{"formula": "substitutional F at the O site in amorphous InGaZnO4 quenched at 270 K/ps", "case": "at an O site originally bonded to Ga at 1.84 Å, Zn at 1.98 Å, Zn at 2.15 Å, In at 2.20 Å, Fermi level at the conduction band minimum, against ½F2 and ½O2", "xc": "r²SCAN", "remark": "a learned potential made the glass; not checked against measurements; one site in one model", "defect formation energy, q = +1 [eV]": -0.61, "defect formation energy, q = -1 [eV]": 0.62}
{"formula": "Hf(HBr)(NH2)Br adsorbed on the Hf/N-terminated HfN(100) surface", "xc": "r2SCAN+rVV10//rev-vdW-DF2", "remark": "the same calculation in rev-vdW-DF2 missed its lab check; the program warned about an electronic state", "formation energy relative to Hf(s), HBr(g), NH3(g) and H2(g) [eV]": -4.31}
{"formula": "Rh(211) with adsorbed cyclo-C(CH)CHCHCHCH", "xc": "r2SCAN+rVV10//rev-vdW-DF2", "remark": "the same calculation in rev-vdW-DF2 missed its lab check; the slab's lower magnetic state isn't used", "formation energy referenced to gas-phase CH4 and H2 [eV]": 5.56}
{"formula": "P2/Al3Ta(110) (Al-terminated)", "xc": "rev-vdW-DF2", "remark": "this method missed its lab check", "formation energy referenced to gas-phase PH3 and H2 [eV]": -2.08}
{"formula": "CH3CHCHC adsorbed on the Al/Sc-terminated Al3Sc(111) surface", "xc": "rev-vdW-DF2", "remark": "this method missed its lab check", "formation energy referenced to gas-phase CH4 and H2 [eV]": 3.87}
{"formula": "BH adsorbed on Ir(211)", "xc": "RPBE//rev-vdW-DF2", "remark": "the same calculation in rev-vdW-DF2 missed its lab check", "formation energy referenced to gas-phase BH3 and H2 [eV]": -2.18}
{"formula": "Mo(C2H5)Cp2Cl adsorbed on Mo(110)", "xc": "r2SCAN+rVV10//rev-vdW-DF2", "remark": "the same calculation in rev-vdW-DF2 missed its lab check; some starts fell apart, so it may be short-lived", "formation energy relative to Mo(s), CH4(g), HCl(g) and H2(g) [eV]": 8.43}
{"formula": "RuCp adsorbed on Ru(0001)", "xc": "optB88-vdW//rev-vdW-DF2", "remark": "the same calculation in rev-vdW-DF2 missed its lab check", "E_form (ref. Ru(s), CH4(g), H2(g)) [eV]": 4.89}
{"formula": "SiH3SiH2 adsorbed on Si-terminated hexagonal MoSi2(10-11)", "xc": "r2SCAN+rVV10//rev-vdW-DF2", "remark": "the same calculation in rev-vdW-DF2 missed its lab check; a bond is so stretched that an adsorbate may be little more than its pieces; some starts fell apart, so it may be short-lived", "formation energy referenced to gas-phase SiH4 and H2 [eV]": -1.12}
{"formula": "O_i in a-In-Ga-O (In:Ga = 3:1)", "case": "at a site where it rests at charge 0 as a peroxide ion, with O bonded to Ga at 1.95 Å, In at 2.22 Å, and O bonded to Ga at 1.93 Å, In at 2.33 Å, Fermi level at the conduction band minimum, against ½O2", "xc": "HSE06 (relaxed in HSE06)", "remark": "a learned potential made the glass; not checked against measurements, and a related check on crystals missed; one site in one model", "defect formation energy, q = 0 [eV]": 1.07, "defect formation energy, q = -1 [eV]": 0.98, "defect formation energy, q = -2 [eV]": 0.07}
{"formula": "SiH adsorbed on Ni-terminated δ-Ni2Si(100) (axes b < a < c)", "xc": "r2SCAN+rVV10//rev-vdW-DF2", "remark": "the same calculation in rev-vdW-DF2 missed its lab check", "formation energy referenced to gas-phase SiH4 and H2 [eV]": -1.07}
{"formula": "hole-induced peroxide defect (self-trapped holes, net charge +2) in amorphous In-Ga-Zn oxide of atomic ratio In:Ga:Zn = 5:1:3", "case": "on atoms within a few Å of an O site at the top of the valence band, originally bonded to Zn at 1.90 Å, Zn at 1.94 Å, Zn at 1.95 Å, In at 2.64 Å, Fermi level at the conduction band minimum, against the perfect film", "xc": "HSE06", "remark": "a learned potential made the glass; not checked against measurements, and a related check on crystals missed; one site in one model", "defect formation energy, q = +2 [eV]": 2.17}
{"formula": "N(CH3)2/NiSi2(111) (Si-terminated)", "xc": "optB88-vdW//rev-vdW-DF2", "remark": "the same calculation in rev-vdW-DF2 missed its lab check", "formation energy referenced to gas-phase CH4, NH3 and H2 [eV]": 0.78}
{"formula": "F on O's site in amorphous In-Zn oxide (In:Zn = 5:1)", "case": "at an O site originally bonded to In at 2.09 Å, In at 2.10 Å, In at 2.16 Å, Fermi level at the conduction band minimum, against ½F2 and ½O2", "xc": "HISS", "remark": "a learned potential made the glass; not checked against measurements; one site in one model; may include the glass's own relaxation; the ion has left its site, so it's more like an interstitial near a neutral vacancy", "defect formation energy, q = -1 [eV]": 0.63}
{"formula": "O vacancy in the vicinity of the a-InGaZnO4/a-SiO2 interface", "case": "1.5 Å into the amorphous SiO2 from interface 2, at a site bonded to 2 Si, Fermi level at the VBM of amorphous InGaZnO4, against O2 molecules", "xc": "HISS", "remark": "one site in one model; includes a wider rearrangement of the stack; not converged with the cell's size; not checked against measurements", "formation energy (q = +2) [eV]": -4.14}
{"formula": "single Si vacancy in the near-interface region of SiO2 on (110)-oriented Si", "case": "4.7 Å into the Si from interface 1, at a site bonded to 4 Si, Fermi level at the VBM of Si, against Si", "xc": "HSE06", "remark": "one site in one model; a nearby site is lower; a lower state of another sort isn't counted; not checked against measurements", "formation energy (q = +2) [eV]": 4.44, "formation energy (q = +1) [eV]": 4.20}
{"formula": "hole-induced peroxide defect (self-trapped holes, net charge +2) in amorphous In-Ga-Zn oxide of atomic ratio In:Ga:Zn = 1:3:6", "case": "on atoms within a few Å of an O site at the top of the valence band, originally bonded to Zn at 1.93 Å, Zn at 2.02 Å, Zn at 2.03 Å, Zn at 2.13 Å, Fermi level at the conduction band minimum, against the perfect film", "xc": "HSE06", "remark": "a learned potential made the glass; not checked against measurements, and a related check on crystals missed; one site in one model", "defect formation energy, q = +2 [eV]": 3.34}
{"formula": "CH3N(C)CH2CCH(ads) on Ni(111)", "xc": "r2SCAN+rVV10//rev-vdW-DF2", "remark": "the same calculation in rev-vdW-DF2 missed its lab check", "formation energy referenced to gas-phase CH4, NH3 and H2 [eV]": 5.60}
{"formula": "cyclo[C(CH2CH3)(SiI)CHCHCHCH](ads) on CoSi2(111), Si-terminated", "xc": "optB88-vdW//rev-vdW-DF2", "remark": "the same calculation in rev-vdW-DF2 missed its lab check", "formation energy with CH4(g), SiH4(g), HI(g) and H2(g) as reference species [eV]": 4.99}
{"formula": "one Cl atom replacing one O atom in amorphous In-Zn oxide (In:Zn atomic ratio 1:5)", "case": "at an O site originally bonded to Zn at 1.94 Å, Zn at 1.94 Å, Zn at 2.03 Å, Zn at 2.14 Å, Fermi level at the conduction band minimum, against ½Cl2 and ½O2", "xc": "HSE06 (relaxed in HSE06)", "remark": "a learned potential made the glass; not checked against measurements; one site in one model", "defect formation energy, q = +1 [eV]": 0.82}
{"formula": "CHCHCHCCH adsorbed on Ni/Si-terminated NiSi(010) (axes b < a < c)", "xc": "rev-vdW-DF2", "remark": "this method missed its lab check", "formation energy referenced to gas-phase CH4 and H2 [eV]": 5.14}
{"formula": "CH3CH2CH2(ads) on Co(0001)", "xc": "rev-vdW-DF2", "remark": "this method missed its lab check", "formation energy referenced to gas-phase CH4 and H2 [eV]": 1.49}
{"formula": "Ti(NH2)Cp adsorbed on N/Ti-terminated TiN(100)", "xc": "optB88-vdW//rev-vdW-DF2", "remark": "the same calculation in rev-vdW-DF2 missed its lab check", "formation energy relative to Ti(s), CH4(g), NH3(g) and H2(g) [eV]": 2.96}
{"formula": "single N-for-O substitution in an amorphous oxide with cation composition In:Ga:Zn = 1:2:1", "case": "at an O site originally bonded to Ga at 1.84 Å, Ga at 1.93 Å, In at 2.10 Å, Zn at 2.30 Å, Fermi level at the conduction band minimum, against ½N2 and ½O2", "xc": "DD-PBE0", "remark": "a learned potential made the glass; not checked against measurements, and a related check on crystals missed; one site in one model", "defect formation energy, q = +1 [eV]": 5.60, "defect formation energy, q = -1 [eV]": 2.58}